Computed values

H atom transfer from adsorbed C2H4 to the Si-terminated NbSi2(10-12) surface, leaving CH2CH*
functional: r²SCAN+rVV10//rev-vdW-DF2
remark: not checked against measurements
reaction energy with each species adsorbed separately: -0.25 eV

gas-phase dissociative electron attachment e⁻ + YH(vinyl)2 → YH(vinyl) + C2H3⁻
functional: r²SCAN-D4//ωB97X-D3(BJ)
remark: not checked against measurements
thermochemical threshold at 0 K: 2.85 eV

Ta(CH2)(CH3)(ads) → Ta(CH3)(ads) + CH2(ads) on TaSi2(10-12) with Si termination
functional: optB88-vdW//rev-vdW-DF2
remark: this method puts whole depositions too far uphill; the surface itself rearranges
reaction energy with each species adsorbed separately: 0.03 eV

gas-phase reaction AlMe3(NCMe) → AlMe3 + MeCN, NCMe: acetonitrile
functional: ωB97M-V//PBE0-D3(BJ)
remark: this method missed its lab check
BDE at 298 K: 68.4 kJ mol⁻¹
Gibbs free energy change of the reaction at 298 K and 1 bar: 24 kJ mol⁻¹
Gibbs free energy change of the reaction at 500 K and 1 bar: -6 kJ mol⁻¹
Gibbs free energy change of the reaction at 700 K and 1 bar: -36 kJ mol⁻¹

gas-phase reaction Ru(C2H5)Cp(CO) + Si(NH2)4 → RuH(NHSi(NH2)3)(C2H5)Cp(CO), second reactant: a molecular model of an amino group; surface modeled: silicon nitride
functional: r²SCAN-D4//ωB97X-D3(BJ)
remark: not checked against measurements; a species has a lower, rearranged form
enthalpy change from reactants to products at 298 K: 51.2 kJ mol⁻¹

the reaction CH3CHCHC* → CH2CHCHC* + H* on Al-terminated Al3Ti(110)
functional: harmonic transition-state theory on RPBE//rev-vdW-DF2
log10 kf(200 °C) in s⁻¹: 0.2
log10 kf(300 °C) in s⁻¹: 2.4
log10 kf(400 °C) in s⁻¹: 3.9
log₁₀(k_−1/s⁻¹), reverse step, per site with θ = 1 for each reacting adsorbate, T = 300 °C: 6.4

a-InGaZnO4 at a low density of 5.53 g/cm³, O atom (bonded to 2 In, 1 Ga and 1 Zn; 3.92 Å from the defect) at interstitial H (charge +1; as a hydroxyl; nearest metals Zn at 2.5 Å, In at 2.6 Å, In at 2.6 Å, In at 2.7 Å and Ga at 2.9 Å)
functional: DFT (r2SCAN)
remark: not checked against measurements; a learned potential made the glass; without the cell's charged background, about 0.2 eV higher per unit of positive charge; with the core hole its sign may differ
O 1s binding energy shift in the initial-state approximation, relative to the O mean in the pristine film: 0.51 eV
initial-state O 1s core-level shift (CLS) from the same atom's binding energy in the pristine structure: 0.01 eV

Cu-for-Al substitution at the (101)[010] symmetric tilt grain boundary in the θ phase CuAl2, one antisite atom per 0.92 nm²
functional: DFT-PBEsol
remark: not checked against measurements; a lower structure of the clean boundary exists
ΔE_seg for the lowest-energy segregation site, bulk CuAl2 substitutional reference (negative = attractive): -0.54 eV